| crystal | space group | functional | remark | ΔHf [eV atom⁻¹] |
|---|---|---|---|---|
| Sn3Au2Sc3 | P-62m, #189 | r2SCAN | - | -0.71 |
| SrBe2As2 | P-3m1, #164 | HSE06 | - | -0.70 |
| GaTi2C | R3m, #160 | TM | - | -0.83 |
| Ru4V3Hf | P4/mmm, #123 | AM05 | doubtful: it includes the strain energy of another functional's geometry | -0.27 |
| BiCr2AgCl8 | I422, #97 | HSE06 | not the ground state | -1.11 |
| InNa2SbI5Br | P1, #1 | LDA | - | -1.25 |
| Sm6ZnCu2Al3 | Cmmm | PBEsol | - | -0.22 |
| SnPdAg | Imm2, #44 | OFR2 | doubtful: it includes the strain energy of another functional's geometry | -0.22 |
| TaTl3Te4 | I-43m, #217 | r2SCAN | - | -0.40 |
| ZnGa2In | R-3m, #166 | PBEsol | - | 0.07 |
| Au3InBi2 | I4/mmm | PBEsol | - | -0.03 |
| InAu2Pt | I-4m2, #119 | mBEEF | - | -0.22 |